First-principles data

Task: estimate the DFT-PBEsol result for TaZnAg in P4/nmm, no. 129.
Answer: density of states within about 0.2 eV of the Fermi level 0.584 states/eV per atom, elastic constant C11 250.1 GPa, elastic constant C12 99.26 GPa, elastic constant C13 113.9 GPa, elastic constant C33 192.4 GPa and elastic constant C44 65.03 GPa

Q: What does DFT-HSE06 give for Ba<sub>2</sub>TaSnO<sub>6</sub> in P4/mmm, no. 123 (at 16 gigapascals)?
A: The density of states within about 0.2 eV of the Fermi level is 0.242 states/eV per atom.

Q: What does r2SCAN+SOC give for HfNbV2C4 in Cmmm?
A: The density of states within about 0.2 eV of the Fermi level is 0.505 states/eV per atom.

Q: What does LDA (VWN) give for CoCu<sub>2</sub>In<sub>2</sub> in P3m1, no. 156 (at 16 gigapascals)?
A: The density of states within about 0.2 eV of the Fermi level is 0.670 states/eV per atom and the largest spin moment on one atom is 0.000 μB.

Q: What does HISS give for Ti2Rh in I4/mmm (-3.6% biaxial strain in the (001) plane, other dimensions held) (remark: doubtful: the average over energy may be far from the value at the Fermi level itself, and can even change the other way)?
A: The density of states within about 0.2 eV of the Fermi level is 0.304 states/eV per atom.

Task: estimate the DFT-PBEsol result for TiAuZn in P6<sub>3</sub>/mmc, no. 194.
Answer: density of states within about 0.2 eV of the Fermi level 0.585 states/eV per atom, shear modulus (Hill average) 47.77 GPa, Young's modulus (Hill average) 129.0 GPa, Drude plasma energy (mean over directions) 3.861 eV, Drude plasma energy (in the basal plane) 3.071 eV and Drude plasma energy (along c) 5.086 eV

Task: estimate the r2SCAN+D3(BJ) result for Ti<sub>2</sub>MoS<sub>5</sub>Se in Cm, no. 8.
Answer: density of states within about 0.2 eV of the Fermi level 0.433 states/eV per atom

Q: What does LDA (VWN) give for La<sub>2</sub>OCl in R-3m, no. 166?
A: The density of states within about 0.2 eV of the Fermi level is 0.709 states/eV per atom and the mean Fermi velocity is 3.928 10⁵ m/s.

Q: What does DFT-r2SCAN give for α-Sn (at 2 gigapascals)?
A: The density of states within about 0.2 eV of the Fermi level is 0.019 states/eV per atom.

Q: What does BLYP give for AgGaSn in Fmmm, no. 69 (lattice parameters set to CuGaSn values)?
A: The density of states within about 0.2 eV of the Fermi level is 0.358 states/eV per atom.

Task: estimate the DFT-PBEsol result for ZrTiVS<sub>6</sub> in P3m1, no. 156 (lattice parameters set to ZrTiSnS<sub>6</sub> values).
Answer: density of states within about 0.2 eV of the Fermi level 0.350 states/eV per atom, spin polarisation near the Fermi level 79.37 % and largest spin moment on one atom 1.468 μB

Task: estimate the HSE03 result for BaLaZn<sub>2</sub>Ge<sub>2</sub> in P-3m1, no. 164.
Answer: density of states within about 0.2 eV of the Fermi level 0.488 states/eV per atom

Task: estimate the DFT-HSE06 result for ordered SrZn<sub>0.5</sub>Cd<sub>1.5</sub>GeSi in C2, no. 5.
Answer: density of states within about 0.2 eV of the Fermi level 0.184 states/eV per atom

Q: What does vdW-DF-C09 give for Sr<sub>2</sub>Cu in Pnnm, no. 58 (lattice parameters set to Sr<sub>2</sub>Au values)?
A: The density of states within about 0.2 eV of the Fermi level is 0.581 states/eV per atom.

Task: estimate the DFT-PBEsol result for LaNi4Zn in Cmmm.
Answer: density of states within about 0.2 eV of the Fermi level 0.659 states/eV per atom, shear modulus (Hill average) 58.82 GPa, Young's modulus (Hill average) 154.7 GPa, Poisson's ratio (Hill average) 0.315, longitudinal speed of sound in a polycrystal 5.044 km/s and transverse speed of sound in a polycrystal 2.621 km/s

Q: What does DFT-r2SCAN give for CuAl2-type Ta<sub>2</sub>Ni in I4/mcm, no. 140?
A: The density of states within about 0.2 eV of the Fermi level is 0.882 states/eV per atom, the shear modulus (Hill average) is 94.99 GPa, the Young's modulus (Hill average) is 250.5 GPa, the elastic constant C11 is 352.6 GPa, the elastic constant C12 is 198.5 GPa and the elastic constant C13 is 141.2 GPa.

Task: estimate the WC result for CoPdNi<sub>4</sub> in Cmmm, no. 65.
Answer: density of states within about 0.2 eV of the Fermi level 1.418 states/eV per atom, spin polarisation near the Fermi level -79.26 % and largest spin moment on one atom 1.868 μB

Q: What does HLE17 give for Ta2Fe2Ir3Rh in Fmmm?
A: The density of states within about 0.2 eV of the Fermi level is 0.505 states/eV per atom, the spin polarisation near the Fermi level is -67.08 % and the largest spin moment on one atom is 2.901 μB.

Task: estimate the DFT (LDA) result for ordered InP<sub>0.25</sub>Sb<sub>0.75</sub> in P3m1, no. 156.
Answer: density of states within about 0.2 eV of the Fermi level 0.059 states/eV per atom

Task: estimate the DFT-PBEsol result for Zr<sub>4</sub>BN<sub>3</sub> in Pm-3m, no. 221.
Answer: density of states within about 0.2 eV of the Fermi level 0.315 states/eV per atom, shear modulus (Hill average) 157.3 GPa, Young's modulus (Hill average) 387.5 GPa, elastic constant C11 503.2 GPa, elastic constant C12 109.6 GPa and elastic constant C44 135.3 GPa

Q: What does DFT-PBEsol give for L12 ZrPt3 in Pm-3m (+1.5% biaxial strain in the (001) plane)?
A: The density of states within about 0.2 eV of the Fermi level is 0.144 states/eV per atom, the energy relative to the unstrained cell is 7.803 meV/atom, the mean in-plane stress, positive in tension is 5.096 GPa and the mean Fermi velocity is 3.857 10⁵ m/s.

Task: estimate the DFT (LDA) result for CaFe<sub>2</sub>Al<sub>3</sub> in P4/mmm, no. 123.
Answer: density of states within about 0.2 eV of the Fermi level 1.085 states/eV per atom, spin polarisation near the Fermi level -37.88 % and largest spin moment on one atom 1.343 μB

Task: estimate the HISS result for ZnSbAs<sub>2</sub> in Cm, no. 8 (lattice parameters set to SnSbAs<sub>2</sub> values) (remark: doubtful: a control may not isolate what it is meant to, or may not be quite as described).
Answer: density of states within about 0.2 eV of the Fermi level 0.300 states/eV per atom and mean Fermi velocity 7.068 10⁵ m/s

Q: What does LDA (VWN) give for WAl2 in Cmcm?
A: The density of states within about 0.2 eV of the Fermi level is 0.270 states/eV per atom.

Q: What does WC+SOC give for Hf<sub>2</sub>RuAu in Fm-3m, no. 225?
A: The density of states within about 0.2 eV of the Fermi level is 0.805 states/eV per atom and the mean Fermi velocity is 4.605 10⁵ m/s.

Q: What does DFT-PBEsol give for ordered PbSi<sub>0.25</sub>Ge<sub>0.75</sub> in P3m1, no. 156 (-2.25% isotropic strain within the (10-10) plane)?
A: The density of states within about 0.2 eV of the Fermi level is 0.182 states/eV per atom, the energy relative to the unstrained cell is 8.430 meV/atom and the mean in-plane stress, positive in tension is -1.948 GPa.

Task: estimate the DFT (LDA) result for Li<sub>2</sub>AuCuTe<sub>2</sub> in P-6m2, no. 187.
Answer: density of states within about 0.2 eV of the Fermi level 0.026 states/eV per atom

Task: estimate the DFT-HSE06 result for SnMoS<sub>4</sub> in Cm, no. 8 (+4.5% isotropic strain within the (100) plane).
Answer: density of states within about 0.2 eV of the Fermi level 0.257 states/eV per atom

Q: What does DFT-HSE06 give for TiVGe in I4/mmm, no. 139 (uniaxial strain ∥ [100]: +0.5%)?
A: The density of states within about 0.2 eV of the Fermi level is 0.413 states/eV per atom, the energy relative to the unstrained cell is -0.041 meV/atom and the uniaxial stress, positive in tension is -0.097 GPa.

Task: estimate the r2SCAN+SOC result for TiRhAg<sub>2</sub> in I4/mmm, no. 139 (at 4.5 gigapascals).
Answer: density of states within about 0.2 eV of the Fermi level 0.411 states/eV per atom

Task: estimate the DFT-r2SCAN result for HfSiCSn in R3m, no. 160 (lattice parameters set to GeSiCSn values).
Answer: density of states within about 0.2 eV of the Fermi level 0.750 states/eV per atom and mean Fermi velocity 2.069 10⁵ m/s

Q: What does DFT-r2SCAN give for ordered SbP<sub>0.5</sub>As<sub>1.5</sub>Al in R3m, no. 160?
A: The density of states within about 0.2 eV of the Fermi level is 0.344 states/eV per atom.